Computed values

amorphous SiO2 surface with an OH density of 4.1 nm⁻², reaction O-H* + O-GeF3* → (O)2GeF2* + HF (later ligand exchange; following O-H* + GeF4 → O-GeF3* + HF; the grafted Ge is bonded to one O and one OH of the surface), 1.45 nm² cell / r²SCAN+rVV10 (remark: one patch of a glass that a learned potential made) / TS distance between the H and F atoms that become bonded 1.19 angstrom / R(O-H) in the transition-state geometry, bond broken 1.19 angstrom / R(Ge-F) in the transition-state geometry, bond broken 1.96 angstrom / lower limit of the transition-state imaginary frequency 753 cm⁻¹